DFT results

TaNi2Ir (I4/mmm) by DFT (r2SCAN) → calculated band gap 0.0 eV